{"formula": "gas-phase dissociation TeH(vinyl) → TeH + C2H3", "xc": "r2SCAN-D4//ωB97X-D3(BJ)", "remark": "not checked against measurements", "bond dissociation energy at 0 K [eV]": 2.42}
{"formula": "gas-phase dissociation TMDSO → (CH3)2SiHOSi(CH3)2 + H", "case": "parent molecule: 1,1,3,3-tetramethyldisiloxane", "xc": "r2SCAN-D4//ωB97X-D3(BJ)", "remark": "not checked against measurements", "bond dissociation energy at 0 K [eV]": 3.81}
{"formula": "the gas-phase dissociation GaH2(OSiMe3) → GaH(OSiMe3) + H", "xc": "B2GP-PLYP-D3(BJ)//ωB97X-D3(BJ)", "remark": "not checked against measurements", "bond dissociation energy at 0 K [eV]": 3.26}
{"formula": "reaction RhF₂Cl(g) → RhFCl(g) + F(g)", "xc": "r2SCAN-D4//ωB97X-D3(BJ)", "remark": "not checked against measurements", "bond dissociation energy at 0 K [eV]": 3.41}
{"formula": "gas-phase dissociation HtBu-amd → tBu-amd + H", "case": "parent molecule: N,N'-di-tert-butylacetamidine", "xc": "r2SCAN-D4//ωB97X-D3(BJ)", "remark": "not checked against measurements", "bond dissociation energy at 0 K [eV]": 3.97}
{"formula": "reaction CHBrI(g) → CHBr(g) + I(g)", "xc": "B2GP-PLYP-D3(BJ)//ωB97X-D3(BJ)", "remark": "not checked against measurements; a ground state's spin is unsure", "bond dissociation energy at 0 K [eV]": 2.47}
{"formula": "the gas-phase dissociation SeBr4 → SeBr3 + Br", "xc": "PBE0-D3(BJ)//ωB97X-D3(BJ)", "remark": "not checked against measurements", "bond dissociation energy at 0 K [eV]": 1.26}
{"formula": "reaction Ni(CO)₃(PF₃)(g) → Ni(CO)₂(PF₃)(g) + CO(g)", "xc": "r2SCAN-D4//ωB97X-D3(BJ)", "remark": "not checked against measurements", "bond dissociation energy at 0 K [eV]": 1.55}
{"formula": "the gas-phase dissociation GeEt2 → GeEt + C2H5", "xc": "r2SCAN-D4//ωB97X-D3(BJ)", "remark": "not checked against measurements", "bond dissociation energy at 0 K [eV]": 2.33}
{"formula": "gas-phase dissociation SH(OMe) → SH + OCH3", "xc": "ωB97M-V//ωB97X-D3(BJ)", "remark": "not checked against measurements", "bond dissociation energy at 0 K [eV]": 2.53}
{"formula": "the gas-phase dissociation SeOBr2 → SeOBr + Br", "xc": "PBE0-D3(BJ)//ωB97X-D3(BJ)", "remark": "not checked against measurements", "bond dissociation energy at 0 K [eV]": 1.72}
{"formula": "reaction CaCl₂(g) → CaCl(g) + Cl(g)", "xc": "CCSD(T)//ωB97X-D3(BJ)", "remark": "not checked against measurements", "bond dissociation energy at 0 K [eV]": 4.97}
{"formula": "gas-phase dissociation TiCpF2 → TiF2 + Cp", "xc": "PBE0-D3(BJ)//ωB97X-D3(BJ)", "remark": "not checked against measurements", "bond dissociation energy at 0 K [eV]": 4.09}
{"formula": "gas-phase dissociation c-C5H10 → C5H9 (SMILES [CH]1CCCC1) + H", "case": "parent molecule: cyclopentane", "xc": "ωB97M-V//ωB97X-D3(BJ)", "remark": "not checked against measurements", "bond dissociation energy at 0 K [eV]": 4.05}
{"formula": "reaction RhOBr(g) → RhBr(g) + O(g)", "xc": "r2SCAN-D4//ωB97X-D3(BJ)", "remark": "not checked against measurements", "bond dissociation energy at 0 K [eV]": 4.28}
{"formula": "gas-phase dissociation SiCl3(NMe2) → SiCl3 + NMe2", "xc": "r2SCAN-D4//ωB97X-D3(BJ)", "remark": "not checked against measurements", "bond dissociation energy at 0 K [eV]": 3.77}